Simulation summary

Compound; System; Theory; Remark; Result
film of RuAl (110) (Pm3̄m) on Te₂O₅ (001) (P2₁); -; r2SCAN+rVV10; this method failed a lab check: work of separation; ideal work of separation 1.90 J m-2
Al (111) coating on rock salt-type LiCl (110); -; r2SCAN+rVV10 with HSE06 band edges; -; electron injection barrier 3.72 eV
MgGeAs₂ (110) (I4̄2d) grown on AlInP₂ (100) (P4̄m2) [zincblende (110)]; -; r2SCAN+rVV10 with dielectric-dependent hybrid r2SCAN band edges; not checked against measurements; "valence band offset (MgGeAs₂ relative to AlInP₂) 0.34 eV; conduction band offset (MgGeAs₂ relative to AlInP₂) -0.35 eV"
Pnma Co2Si(001) on Fm-3m MgO(100); -; r2SCAN+rVV10; this method failed a lab check: work of separation; ideal work of separation 0.83 J m-2
amorphous Hf0.7In0.3O1.85 on GaN; -; dielectric-dependent PBE0; a learned potential made the glass; theoretical gate dielectric bandgap 4.877 eV
Bi in place of As at the interface of AlAs on GaAs(001); 1.56×10¹⁴ per cm²; r2SCAN; -; "energy for As-site substitution in the GaAs interior with respect to the main interfacial site -0.01 eV; energy at the As site in the seventh atomic layer of GaAs relative to the main interface site -0.01 eV; E(As site, GaAs atomic layer 3) − E(main interface site) 0.00 eV; energy of the As-site substitutional defect in the first atomic layer on the GaAs side, relative to the primary interface site 0.19 eV; substitutional impurity energy on the arsenic site in the second atomic plane of AlAs, referenced to the principal interface site 0.37 eV; energy for As-site substitution in the AlAs interior with respect to the main interfacial site 0.38 eV"
amorphous SiO2/largely crystalline HfO2 with an oxide layer of 50% Ba and 50% Pa; -; r2SCAN with HSE06's opening; a learned potential made the glass; theoretical band gap Eg of the slab 4.246 eV
film of NbIr (101) (P4/mmm) on Ta₃N₅ (110) (Cmcm); -; r2SCAN+rVV10; this method failed a lab check: work of separation; ideal work of separation 2.98 J m-2
TiSi(101)/Si(001) interface with S substituted for Si; sheet concentration of 1.69×10¹⁴ atoms/cm²; r2SCAN; "a nearly equal site gives another shift; a lone dopant may differ; an idealized interface; this method failed its lab check"; "n-type Schottky barrier height 0.44 eV; φB,p 0.34 eV"
a-SiO₂/largely crystalline HfO₂ with a layer of (Zr,B)Ox, Zr:B = 75:25; -; r2SCAN; a learned potential made the glass; "ΔVT -0.106 V; added thickness 2.533 Å; per-cation energy referenced to the corresponding crystalline oxide 0.339 eV"
interface between NiAs and 4H-SiC (0001); -; r2SCAN with HSE06 band edges; this method failed its lab check; "electron injection barrier 1.08 eV; hole injection barrier 2.06 eV"
MgB₄ (100) (Pnma) covered by InTe (111) (Fm3̄m); -; r2SCAN+rVV10 with HSE06 band edges; this method failed a lab check: a barrier's change between two metals on one substrate; "electron injection barrier 1.34 eV; hole injection barrier -0.67 eV"